DFT results

Crystal & Space group & System & measured & Functional & Remark & Formation energy [eV/atom] \\
\hline
rhombohedral In$_{4}$C$_{2}$TeSe & R3m, #160 & - & - & PET-OMAD-S (machine-learned potential) & - & 0.41 \\
In3Ga2AlP6 & C2 & - & - & DFT (PBEsol) & - & -0.32 \\
monoclinic Sc$_{3}$YIn$_{2}$N$_{6}$ & C2/m, #12 & - & - & PET-OMAD-S (machine-learned potential) & - & -1.24 \\
monoclinic ordered Mg$_{0.25}$Zn$_{0.75}$O & Cc, #9 & - & - & LAK & doubtful: it includes the strain energy of another functional's geometry & -2.09 \\
Bi2O2BrI & P4mm & - & - & PBE+D3 & - & -1.23 \\
monoclinic Sn$_{2}$Si$_{4}$CGe$_{5}$ & Cm, #8 & - & - & DFT (PBE) & - & 0.26 \\
trigonal Ca$_{3}$TiMn$_{2}$O$_{9}$ & P-3m1, #164 & - & - & PBE+U & - & -2.78 \\
orthorhombic ordered Ta$_{0.5}$Nb$_{0.5}$C & Ama2, #40 & - & - & DFT (PBEsol) & - & -0.23 \\
monoclinic Sn$_{2}$SiGeO$_{8}$ & Pm, #6 & - & - & DFT (PBE) & - & -1.76 \\
hexagonal CaCdGeP$_{2}$ & P6$_{3}$mc, #186 & - & - & DFT (PBE) & - & -0.47 \\
tetragonal Mn$_{3}$Fe$_{3}$GaGe & P4mm, #99 & - & - & DFT (PBE) & - & -0.08 \\
TaVO5 & I4mm & - & - & DFT (PBE) & - & -2.44 \\
ZrMnAu & C2/m & - & - & DFT (PBEsol) & - & -0.13 \\
Mo4AlSe8 & F-43m & started as F-43m & - & DFT (PBEsol) & doubtful: it includes the strain energy of another functional's geometry & -0.64 \\
BaSrZr2O6 & Pmm2 & - & - & DFT (PBEsol) & - & -3.38 \\
strontiofluorite (SrF$_{2}$) & - & - & formation enthalpy -1233 kJ/mol (cubic) & DFT (PBEsol) & doubtful: it includes the strain energy of another functional's geometry & -3.95 \\
monoclinic Hf$_{2}$ZrMoC$_{4}$ & C2/m, #12 & - & - & DFT (PBE) & - & -0.73 \\
monoclinic Zr$_{2}$TiSnS$_{8}$ & C2/c, #15 & - & - & r²SCAN+rVV10 & doubtful: it includes the strain energy of another functional's geometry & -1.41 \\
FeMo2 & P-3m1 & P-3m1 order with 67% unlike pairs & - & MS2 & - & 0.11 \\
monoclinic Ca$_{4}$SbNbS$_{8}$ & C2/m, #12 & - & - & revPBE & doubtful: it includes the strain energy of another functional's geometry & -1.28 \\
trigonal TiO$_{2}$ & P3$_{1}$21, #152 & - & TiO2 (rutile, P42/mnm): formation enthalpy -944 kJ/mol (298 K) & DFT (PBE) & - & -3.03 \\
tetragonal RuCoTiSi$_{6}$ & I4mm, #107 & - & - & AM05 & doubtful: it includes the strain energy of another functional's geometry & -0.45 \\
trigonal ordered Sn$_{0.3125}$Ge$_{0.6875}$ & P3m1, #156 & - & - & DFT (r2SCAN) & - & 0.07 \\
InB3N2P2 & Amm2 & - & - & PET-MAD-S 1.6 (machine-learned potential) & - & 0.05 \\
orthorhombic PtIrAlAs & Pmn2$_{1}$, #31 & - & - & rSCAN & doubtful: it includes the strain energy of another functional's geometry & -0.56 \\
rhombohedral Cd$_{3}$Ga & R-3m, #166 & - & - & DFT (PBEsol) & - & 0.04 \\
wurtzite BeS & - & - & BeS (F-43m): formation enthalpy -56.1 kcal/mol (298 K) & DFT (PBE) & - & -1.05 \\
monoclinic Zr$_{4}$Ir$_{7}$Co & C2/m, #12 & - & - & RPBE & doubtful: it includes the strain energy of another functional's geometry & -0.64 \\
rhombohedral Al$_{3}$Ga$_{3}$WO$_{12}$ & R3, #146 & - & - & DFT (PBE) & doubtful: it includes the strain energy of another functional's geometry & -2.24 \\
spinel MgSc2Se4 & Fd-3m & - & - & DFT (PBE) & - & -1.59 \\
orthorhombic ZrSb$_{2}$ & Fddd, #70 & - & - & DFT (PBEsol) & - & -0.47 \\
cubic CsRbTl$_{2}$Cl$_{6}$ & F-43m, #216 & - & - & DFT (r2SCAN) & - & -1.52 \\